Calculated properties

compound, symmetry, method, remark, alloy formation enthalpy from the C2/m parent compounds Ga₂Se₅ and Ga₂Te₅ [meV per atom]
Ga2Te4Se, C2/m, LDA, doubtful: the cell and its end members may not have kept one structure, 47.28
Ga₂TeSe₄, "C2/m, #12", LDA, doubtful: the cell and its end members may not have kept one structure, -45.60